Simulation summary

bare Ir(111) surface, ordered monolayer of the phosphonic acid C18H39O3P (R-PO(OH)2 → RPO3H* + ½ H2, R = octadecyl) by rev-vdW-DF2 (remark: not checked against measurements; a thicker slab probably binds a little more strongly; a small difference, which magnifies errors; at one density or more, a proton has passed between the heads, so the equation gives their average form) => reaction energy per added molecule (on going from 3.93 to 4.49 per nm², negative if favourable) -1.8 eV, reaction energy per added molecule (on going from 4.49 to 5.24 per nm², negative if favourable) -2.3 eV
Ru at the grain boundary of a Σ7 (321)[-111] symmetric tilt bicrystal of bcc Mo, solute coverage 1.08 atoms/nm² by DFT-r2SCAN (remark: this method missed its lab check) => segregation energy from its most stable site in bulk Mo (negative if bound) (most stable site) -0.98 eV
diamond cubic silicon, Au–Bi defect pair (Au_Si–Bi_Si), lowest formation energy configuration for each q by DD-r2SCAN (remark: the spin is unsure) => lowest principal value of the elastic dipole (positive if it expands the crystal) (charge +1, Fermi level at the valence band top) 4.3 eV, middle principal value of the elastic dipole (positive if it expands the crystal) (charge +1, Fermi level at the valence band top) 12.5 eV, highest principal value of the elastic dipole (positive if it expands the crystal) (charge +1, Fermi level at the valence band top) 18.0 eV
an As vacancy with added H near the interface of Al2O3 on cation-terminated In0.5Ga0.5As(001), 2.0 Å into the In0.5Ga0.5As from interface 1, the upper cation-terminated (001) face of In0.5Ga0.5As against Al2O3 by HISS (remark: one site in one model; the passivant doesn't stay bonded at the defect; includes a wider rearrangement of the stack; its depth differs with its charge; not checked against measurements) => binding energy (positive if bound) relative to a free H atom (charge +2 before and after) 3.37 eV
reaction Al(C2H5)2(CH3O)* → Al(C2H5)(CH3O)* + C2H5* on Al-terminated D0₂₃-ZrAl3(110) by RPBE//rev-vdW-DF2 (remark: this method puts whole depositions too far uphill) => reaction energy (each species adsorbed separately) -0.36 eV
OsAl (Pm-3m), freestanding 0.64 nm thick membrane with (110) surface orientation, made, thickness of 3 atomic planes by PBEsol on rescaled r2SCAN geometries (remark: not checked against measurements) => excess energy over the bulk crystal (0 K) 0.710 eV/atom, excess energy per nominal surface area (0 K) 2.69 J/m²
OSG (SiCOH) with a Si-CH2-Si to Si-O-Si ratio of 1:3 (Si32C16O48H32 cell), reaction Si-O + H2S → Si-SH + H-O of one molecule with one Si-O bond, minimum from a search over such bonds by PBE0-D3(BJ) on r2SCAN+rVV10 geometries (remark: barely checked against measurements; the glass is a bond-switching model; probably about 0.2 eV too low, to judge by coupled cluster on molecules) => transition-state energy (relative to the free gas and the empty glass) 1.41 eV
cubic yttrium oxide, B interstitial defect (B_i) by DFT-r2SCAN (remark: the spin is unsure; a lower state may be missing; this charge state isn't settled) => local moment on the B atom (charge -2, in its PAW sphere) 0.20 μB
one F atom on free-standing monolayer h-BN with a six-atom hole (one ring) by rev-vdW-DF2 on r2SCAN+rVV10 geometries (remark: barely checked against measurements) => binding energy (at its deepest site, against the free atom, positive if bound) 5.77 eV, energy relative to ½ F2 (at its deepest site) -4.60 eV, energy relative to an adatom on the pristine sheet (at its deepest site) -3.69 eV
amorphous In-Zn oxide (In:Zn = 1:5), O atom (neighbours Zn at 1.92 Å (which has 4 O), Zn at 2.01 Å (4 O), Zn at 2.07 Å (4 O), Zn at 2.12 Å (5 O)), defect-free, quenched sample 6, 1 eV broadening, energy scale calibrated to ZnO's measured peak by LAK with a full core hole on r2SCAN geometries (remark: such values missed their lab check; a learned potential made the glass) => onset of the O K-edge absorption (where the cross-section reaches 0.25 Mb) 531.85 eV, centroid of the O K-edge absorption (over 528 to 548 eV) 538.53 eV, peak energy of the O K-edge absorption (1st of 3 peaks) 534.2 eV, peak energy of the O K-edge absorption (2nd of 3 peaks) 538.0 eV, peak energy of the O K-edge absorption (3rd of 3 peaks) 543.9 eV
the aqueous cleavage of the Zr-O bond of ZrF3-OZr(OH)3 (a cluster model of ZrO2) by HF with H3O⁺, 3 further explicit waters, etchant at 1 mol/L, its parts already together, an alternative to the lowest path found, a path on which the metal first binds the new group by LC-ωPBE-D3(BJ)/SMD//B3LYP-D4 (remark: this method missed its lab check; the metal has fewer neighbors than in many solids, so may react far more easily than its film; the metal may hold too few waters; ωB97M-V's barriers on metals are below measured ones; forms with a further bridge, which can be much lower, were left out) => Gibbs energy barrier at 25 °C (largest rise from the reactants or any minimum reached first) 43.3 kJ/mol
aluminum antimonide (AlSb) (F-43m), primary Sb recoil, one simulation of a primary knock-on atom with 4 bonds to aluminum, 0 K cell of 144 atoms, launched with 13.1 eV roughly 3° off [100] and 52° from head-on toward a bonded neighbor, launch line passing 2.0 Å from the aluminum atom 4.7 Å ahead by PBEsol on r2SCAN geometries (remark: not checked against measurements) => potential energy over the perfect crystal's (at the trajectory's highest frame) 9.30 eV
InGaZnO4 (P2/m), W on In's site, Ga and Zn ordered in rows, charge +2, spin 1/2, on the In site with 6 O at a mean 2.19 Å, about Ci symmetry, nucleus: O with 1 Ga at 1.97 Å and 3 In at 2.17 to 2.27 Å, 3.95 Å from the atom with the most spin, mean of 2 alike by r2SCAN on HSE06 geometries (remark: sensitive to the k-mesh; in a test radical the isotropic part was over 25% off the all-electron value) => isotropic ¹⁷O hyperfine coupling a -9.12 MHz, axial ¹⁷O hyperfine coupling b (A∥ = a + 2b) -1.28 MHz
In–O bond cleavage in In(OH)2(H2O)-OIn(OH)2(H2O) (a cluster model of In2O3) by H3PO4 in aqueous solution, 1 M etchant, 3 more waters treated explicitly, bond from the metal to the incoming group forms first by ωB97M-V/SMD//B3LYP-D4 (remark: this method missed its lab check; the metal has fewer neighbors than in many solids, so may react far more easily than its film; the metal may hold too few waters; ωB97M-V's barriers on metals are below measured ones; forms with a further bridge, which can be much lower, were left out) => gas-phase electronic part of the Gibbs energy barrier at 25 °C -2.3 kJ/mol, continuum solvation part of the Gibbs energy barrier at 25 °C 47.4 kJ/mol, zero-point part of the Gibbs energy barrier at 25 °C -1.7 kJ/mol, thermal enthalpy part of the Gibbs energy barrier at 25 °C -1.3 kJ/mol, entropic (-TΔS) part of the Gibbs energy barrier at 25 °C 4.0 kJ/mol
(-111)-oriented monoclinic ZrO2 after surface hydroxylation (4.5 × 10¹⁴ OH/cm² in bridging sites), I atom (bonded to Zr of the surface; accepting 2 H bonds from O) of reacted HI (split into I (on Zr) and H (on O)), surface coverage 0.75 nm⁻² by HSE06 ΔSCF on r2SCAN+rVV10 geometries (remark: its lab check passed, but had no case like this; other products may be lower) => core-level I 3d5/2 binding energy (from the vacuum level of the adsorbate-free surface, calibrated to one measured line) 623.71 eV
scandium nitride (ScN) (Fm-3m), under [111] uniaxial tensile stress by DFT-r2SCAN => stiffness of the softest long-wavelength acoustic wave (at 7.5% tensile strain) 88.0 GPa
Al(dmap)I2 adsorbed on Al/Cu-terminated η2-CuAl(001) (axes b < c < a), dmap: 1-dimethylamino-2-propoxide by r2SCAN+rVV10//rev-vdW-DF2 (remark: the same calculation in rev-vdW-DF2 missed its lab check; some starts fell apart, so it may be short-lived) => adsorption energy (negative if bound) -2.58 eV, formation energy (against Al(s), CH4(g), H2O(g), NH3(g), HI(g) and H2(g)) -1.47 eV
oxygen vacancy with 2 incorporated fluorine atoms near the interface of amorphous HfO2 on amorphous In2O3, distance from interface 1 into the amorphous HfO2: 2.0 Å by HISS (remark: one site in one model; a lower state of another sort isn't counted; a lower structure may be missing; its depth differs with its charge; not checked against measurements) => binding energy (positive if bound) relative to 2 free F atoms (Fermi level at mid-gap of amorphous In2O3) 6.55 eV, binding energy (positive if bound) relative to 2 free F atoms (Fermi level at the CBM of amorphous In2O3) 9.51 eV
amorphous InGaO_x (In/Ga = 1/1), O atom (bonded to 3 In at 2.07 to 2.19 Å), sample 5, generated by quenching, no defect introduced by DFT-r2SCAN (remark: such values missed their lab check; a learned potential made the glass) => quadrupole coupling C_Q of ¹⁷O 5.71 MHz, field-gradient asymmetry η 0.52
aqueous-phase B–O bond breaking in the B(OH)F-OSi(OH)3 borosilicate-glass cluster model by two molecules of HF, 3 extra explicit H2O, [preassociated etchant] = 1 M, associative mechanism by PBE0-D3(BJ)/SMD//B3LYP-D4 (remark: this method missed its lab check; the change with temperature is unreliable; rough, as its top isn't a saddle; a lower path may exist) => log10 of the Eyring rate per bond in s⁻¹ (80 °C, 1 mol/L of preassociated etchant) 5.1
conversion of adsorbed N2H4 to adsorbed NH2NH plus adsorbed hydrogen on Ru(10-15) covered beforehand by 2.2 TMM per nm², 1.35 nm² cell, tmm: trimethylenemethane by rev-vdW-DF2 (remark: this method missed its lab check on clean surfaces' barriers; the layer has a lower arrangement that the search missed; counts from the reactant's rearranged layer; the search may have missed a lower arrangement of the layer) => energy of the transition state less that on the clean surface, both relative to the gas 0.16 eV
the first transition state in the aqueous cleavage of the Si-N bond of Si(CH3)(NH2)2-NHSiH3 (a cluster model of SiCN) by H2PO4⁻, 3 further explicit waters, etchant at 1 mol/L, associative path; at this point: Si-O forms by B3LYP-D4/C-PCM => Si-N distance (bond to the leaving group) 1.729 Å, magnitude of the imaginary frequency 83 cm-1, Si-O distance (forming bond) 2.204 Å, angle between the forming bond and the bond to the leaving group 78 degrees
molybdenum monocarbide (MoC) (P-6m2), migration of the Re interstitial by DFT-r2SCAN => Bader charge of Re (at the transition state) 0.15 e, magnetic moment of Re (at the transition state) 0 μB, relaxation volume (at the transition state) 24.8 Å³, shortest Re-C distance (at the transition state) 1.95 Å, shortest Re-Mo distance (at the transition state) 2.38 Å
amorphous InZnO_x (In/Zn = 1/1), O atom (bonded to 3 In and 1 Zn; 3.72 Å from the defect) at interstitial H (charge -1; as H on metal; nearest metals Zn at 1.7 Å, Zn at 1.7 Å, Zn at 2.1 Å, In at 3.4 Å and Zn at 3.5 Å) by DFT-r2SCAN (remark: such values missed their lab check; a learned potential made the glass; usually not the lowest form at this charge; includes a lasting rearrangement of the glass; the sign means little, as η is near 1) => quadrupole coupling C_Q of ¹⁷O 2.28 MHz, field-gradient asymmetry η 0.93
PZT 50/50 (Pb2ZrTiO6) (R3m), Ni at the Zr position (Ni_Zr) by DFT-r2SCAN (remark: this charge state isn't settled) => Bader charge of the Ni atom (defect charge +6) 1.57 e, Bader charge of the Ni atom (defect charge 0) 1.55 e, Bader charge of the Ni atom (defect charge -2) 1.29 e, Bader charge of the Ni atom (defect charge -4) 0.46 e
amorphous InZnO_x (In/Zn = 1/3), O atom (bonded to 1 In and 3 Zn at 1.98 to 2.20 Å) (the lower in coupling of 2 such), sample 7, generated by quenching, no defect introduced by HSE06 on r2SCAN geometries (remark: such values missed their lab check; a learned potential made the glass) => quadrupole coupling C_Q of ¹⁷O -1.83 MHz
gas-phase reaction Zr(N(CH3)2)4 + Al(CH3)3 → Zr(N(CH3)2)3(CH3) + Al(N(CH3)2)(CH3)2 by ωB97X-D3(BJ) => Zr-N distance (reacting bond in the first reactant) 2.05 Å, Zr-N Mayer bond order (reacting bond in the first reactant) 0.90, Hirshfeld charge on the Zr in the first reactant 0.67 e, Al-C distance (reacting bond in the second reactant) 1.96 Å, Al-C Mayer bond order (reacting bond in the second reactant) 1.05, Hirshfeld charge on the Al in the second reactant 0.59 e
C vacancy near the interface of nitridated SiO2 with the polar faces of 4H-SiC, 5.8 Å into the 4H-SiC from interface 2, the C face, (000-1), of 4H-SiC against nitrided SiO2, at a site bonded to 4 Si, Fermi level at the VBM of 4H-SiC, against graphite by DFT-r2SCAN (remark: one site in one model; not checked against measurements) => formation energy (charge +2) 2.39 eV, formation energy (charge +1) 3.52 eV, formation energy (charge 0) 4.90 eV, formation energy (charge -1) 7.21 eV, formation energy (charge -2) 9.57 eV
Ga3AlP4 (P-43m), Gd on Al's site, an ordered alloy, in the growth that favours it most, with chemical potentials relative to the elements of -3.63 eV for Gd and -1.43 eV for Al by r2SCAN with HSE06 band edges (remark: not converged with the cell's size; the defect may not keep this charge in a larger cell; the guest's 4f shell is frozen; not checked against measurements) => formation energy with Fermi level at valence band top (charge -1) 5.23 eV, formation energy with Fermi level at valence band top (charge -2) 7.98 eV
the reaction CH3I* → CH3* + I* on Sc/Si-terminated ScSi(010) (axes c < a < b) by harmonic transition-state theory on r2SCAN+rVV10//rev-vdW-DF2 (remark: the same calculation in rev-vdW-DF2 missed its lab check on barriers) => log10 of the forward rate constant in s⁻¹ (200 °C) 13.0, log10 of the forward rate constant in s⁻¹ (300 °C) 13.1, log10 of the forward rate constant in s⁻¹ (400 °C) 13.1, log10 of the backward rate constant in s⁻¹ (300 °C, per site at unit coverages) -9.6, log10 of the reaction probability per collision from the gas (300 °C) 0.0
decomposition of surface-bound H2O2 to surface-bound OOH and H on Rh(111) with 9.9 coadsorbed CO per nm², 1.01 nm² surface supercell by rev-vdW-DF2 (remark: this method missed its lab check on clean surfaces' barriers; an adsorbed state may be short-lived) => reverse activation barrier from the separately adsorbed products 0.55 eV
reaction SiH3N(CH3)2* → N(CH3)2* + SiH3* on Si-terminated NbSi2(10-12) whose surface already holds 7.8 CH3 per nm², 1.53 nm² surface supercell by RPBE//rev-vdW-DF2 (remark: the saddle has no imaginary mode on a rigid slab; the surface itself rearranges; the layer rearranges into a higher form than its reference, and a lower one may exist; may include a further rebuilding of the surface) => energy of the transition state relative to the gas-phase reactant 2.84 eV